DFT results

compound; space group; case; functional; remark; result
orthorhombic Mn3Sr4O10; Cmce, No. 64; temperature: 300, mass of: Sr, mass: 137.3; Boltzmann equation in r2SCAN+U, with Sr's mass set to 137.3; without scattering by spins; "b-axis lattice thermal conductivity κ_l at room temperature from Boltzmann transport theory in r2SCAN+U, with one element assigned a different mass 1.13 W/mK; c-axis lattice thermal conductivity at room temperature from the Boltzmann transport equation in r2SCAN+U with the atomic mass of one element modified 1.89 W/mK"
CrHf2O6; P-1; temperature: 300, mass of: Hf, mass: 91.2; Boltzmann equation in r2SCAN+U, with Hf's mass set to 91.2; without scattering by spins; "b-axis lattice thermal conductivity κ_l at room temperature from Boltzmann transport theory in r2SCAN+U, with one element assigned a different mass 11.31 W/mK; c-axis lattice thermal conductivity at room temperature from the Boltzmann transport equation in r2SCAN+U with the atomic mass of one element modified 12.43 W/mK"
BaTbCuO2(BO3); P4bm; temperature: 300, mass of: Ba, mass: 40.0; Boltzmann equation in r2SCAN+U, with Ba's mass set to 40; without scattering by spins; "b-axis lattice thermal conductivity κ_l at room temperature from Boltzmann transport theory in r2SCAN+U, with one element assigned a different mass 4.40 W/mK; c-axis lattice thermal conductivity at room temperature from the Boltzmann transport equation in r2SCAN+U with the atomic mass of one element modified 1.81 W/mK"
Na2Cu5Si4O14; P-1; temperature: 300, grain: 50, mass of: Na, mass: 133.0; Boltzmann equation in r2SCAN+U, with Na's mass set to 133; without scattering by spins; "b-axis lattice thermal conductivity κ_l at room temperature from Boltzmann transport theory in r2SCAN+U, with one element assigned a different mass 2.46 W/mK; c-axis lattice thermal conductivity at room temperature from the Boltzmann transport equation in r2SCAN+U with the atomic mass of one element modified 3.09 W/mK; directionally averaged κ_L (300 K, 50 nm grains, r²SCAN+U phonon BTE, one element's mass modified) 2.16 W/mK"
Rb2NaCuF6; Fm-3m; temperature: 300, mass of: Rb, mass: 39.1; Boltzmann equation in r2SCAN+U, with Rb's mass set to 39.1; without scattering by spins; "b-axis lattice thermal conductivity κ_l at room temperature from Boltzmann transport theory in r2SCAN+U, with one element assigned a different mass 2.48 W/mK; c-axis lattice thermal conductivity at room temperature from the Boltzmann transport equation in r2SCAN+U with the atomic mass of one element modified 2.48 W/mK"
double perovskite TiMnLa2O6; -; temperature: 300, grain: 20, mass of: La, mass: 40.0; Boltzmann equation in r2SCAN+U, with La's mass set to 40; without scattering by spins; "b-axis lattice thermal conductivity κ_l at room temperature from Boltzmann transport theory in r2SCAN+U, with one element assigned a different mass 3.79 W/mK; c-axis lattice thermal conductivity at room temperature from the Boltzmann transport equation in r2SCAN+U with the atomic mass of one element modified 5.23 W/mK; directionally averaged κ_L (300 K, 20 nm grains, r²SCAN+U phonon BTE, one element's mass modified) 2.70 W/mK"
Cu5O2(AsO4)2; P-1; temperature: 300, mass of: As, mass: 28.1; Boltzmann equation in r2SCAN+U, with As's mass set to 28.1; without scattering by spins; "b-axis lattice thermal conductivity κ_l at room temperature from Boltzmann transport theory in r2SCAN+U, with one element assigned a different mass 2.59 W/mK; c-axis lattice thermal conductivity at room temperature from the Boltzmann transport equation in r2SCAN+U with the atomic mass of one element modified 2.62 W/mK"
monoclinic Sc2MnNiO6; P2_1/c, No. 14; temperature: 300, mass of: Sc, mass: 88.9; Boltzmann equation in r2SCAN+U, with Sc's mass set to 88.9; without scattering by spins; "b-axis lattice thermal conductivity κ_l at room temperature from Boltzmann transport theory in r2SCAN+U, with one element assigned a different mass 4.49 W/mK; c-axis lattice thermal conductivity at room temperature from the Boltzmann transport equation in r2SCAN+U with the atomic mass of one element modified 3.84 W/mK"